First-principles data

Crystal; Space group; Method; Result
AgF6LiTc; P-31c; r2SCAN; "hole effective mass in the ab plane 14 mₑ; m_h* (∥ c) 10 mₑ"
Cu2HgSiTeS3; Cm; r2SCAN; "electron density-of-states effective mass 0.21 mₑ; effective density of states at the conduction band edge at room temperature 2.4e+18 cm^-3; CB1–CB2 separation 1.43 eV; hole effective mass m_h* 0.83 mₑ; hole density-of-states effective mass 2.3 mₑ; valence-band effective DOS at room temperature 9e+19 cm^-3"
Ag2Br6KV; P1; r²SCAN+U+rVV10 shifted to the HSE06 gap; "refractive index at 52° from [001] at a wavelength of 589 nm 1.95; refractive index at 589 nm for light polarized at 26° to a 2.08; index of refraction at 18° to the b-axis for a wavelength of 589 nm 2.17"
ordered Hf0.5Ti0.5N; I41/amd; r2SCAN; "ε″ (interband, 0.5 eV) 86; ε″ (interband, 0.75 eV) 16; ε″ (interband, 1 eV) 5.6; ε″ (interband, 1.25 eV) 2.9; ε″ (interband, 1.5 eV) 2.0; ε″ (interband, 2 eV) 1.4"
As4Te3; R-3m; r²SCAN+rVV10; ρλ along the worst axis 337 ×10⁻¹⁶ Ω m²
AlAu4Si3Y2; P-4m2; r2SCAN; "avg. Bader charge (Y) 1.79 e; avg. Bader charge (Au) -1.57 e; avg. Bader charge (Al) 1.90 e; avg. Bader charge (Si) 0.26 e"
HfVBr6; P-31m; r²SCAN+U+rVV10; "energy above the convex hull 14 meV per atom; theoretical density 4.90 g/cm^3; spin-orbit-corrected formation energy per atom -1.417 eV/atom"
Ba4PdSi3; Pmm2; r2SCAN; "d_NN(Pd–Si) 2.41 Å; smallest silicon–silicon separation d_min 2.55 Å; d_NN(Ba–Si) 3.34 Å; d_NN(Ba–Pd) 3.36 Å"
CsMnPuS3; Cmcm; r²SCAN+rVV10; "occupation n_5p per Cs atom 6.0; cesium 5p band centre (filled states only, valence band top at zero) -8.76 eV; occupation n_3d per Mn atom 5.3; manganese 3d band centre (filled states only, valence band top at zero) -3.15 eV; occupation n_6d per Pu atom 2.2; occupation n_5f per Pu atom 5.3"
Y2ScHf3N6; C2/m; r2SCAN; DOS(E_F) 0.22 per eV per atom
Ce2Ge5Ru3; Ibam; r2SCAN; average volume per atom 18 Å^3/atom
CoTiSe4; P2/m; r²SCAN+rVV10; absorptive part ε_2 of the interband dielectric function averaged from 800 to 2500 nm 14
Al6PdSr; P4/mmm; r2SCAN; calculated energy gap 0.0 eV
ordered La2Mg0.5Zn0.5; P4/mmm; r2SCAN; "Drude plasma energy ħΩ_p 3.19 eV; v_F,rms 4.42 ×10⁵ m/s; ρ_0 × λ 22.9 ×10⁻¹⁶ Ω m²; minimum plasma frequency 2.74 eV; ω_p,max 3.40 eV; best-axis ρλ 19.9 ×10⁻¹⁶ Ω m²"
Ag4Al2CaMg; R-3m; r2SCAN; "Fermi-level DOS projected onto Ca 3d orbitals (per eV per Ca atom) 0.48; Fermi-level DOS projected onto Ag 4d orbitals (per eV per Ag atom) 0.050; Fermi-level DOS projected onto Al 3p orbitals (per eV per Al atom) 0.59"
Cs2Pd3Se6U; Fmmm; r²SCAN+rVV10; electron band mass 1.40 mₑ